Simulation summary

r2SCAN+rVV10 predicts that the Ir_n cluster (n = 3) on Si(100)-(2×1) precovered with one NH₂ + H pair per dimer, all NH₂ on a single side of the dimer row (energetically lowest form found, including reactive binding to the surface) (remark: this method missed its lab check; may include a change of the surface itself; an atom lies within the surface; it reacts with the surface, and a lower structure may well be missing) has an energy per atom relative to the bulk metal of 1.04 eV and a binding energy per atom against free atoms (positive if bound) of 6.54 eV.